Within DFT (PBEsol), SrLuAuSTe2 (#63) is found to have a formation energy from the elements of -1.26 eV atom⁻¹.
Within SOGGA, LiSrP (#129) is found to have a m_h* (harmonic average over directions) of 0.260 m_e.
GaAl6P4As3 (#160) (biaxial ε_∥ = -2%, (11-20) plane) was studied in GFN1-xTB (tight binding), where its energy relative to the unstrained structure equals 7.337 meV atom⁻¹ and its avg. in-plane stress (+ = tension) equals -2.740 GPa.
Within r2SCAN meta-GGA, AlB2P2As (#44) (at 7.5 GPa) (remark: without LO-TO splitting) is found to have a top zone-centre optical mode of 750 1/cm.